{"compound": "Ba3AsBr2", "space_group": "Immm", "method": "r²SCAN+rVV10", "mean Bader charge (Ba) [e]": 1.28, "mean Bader charge (As) [e]": -1.97, "mean Bader charge (Br) [e]": -0.93}
{"compound": "B2 MnNi", "space_group": "Pm-3m", "method": "DFT-r2SCAN", "plasma frequency [eV]": 6.34, "rms Fermi velocity [×10⁵ m/s]": 6.19, "resistivity times mean free path [×10⁻¹⁶ Ω m²]": 9.98, "spin polarisation of current [%]": 80}
{"compound": "orthorhombic VMoNi6", "space_group": "Pmm2", "method": "DFT-r2SCAN", "reflectance (450 nm) [%]": 71, "reflectance (550 nm) [%]": 68, "reflectance (633 nm) [%]": 66, "reflectance (650 nm) [%]": 66}
{"compound": "monoclinic SrCeCuSe4", "space_group": "P21/m", "method": "r²SCAN+rVV10", "electrons per atom (filled shells, Ce 5d)": 2.1, "electrons per atom (filled shells, Ce 4f)": 1.1, "band centre from the Fermi level (filled shells, Ce 4f) [eV]": -0.66, "electrons per atom (filled shells, Cu 3d)": 9.6, "band centre from the Fermi level (filled shells, Cu 3d) [eV]": -2.44, "electrons per atom (filled shells, Se 4p)": 4.7}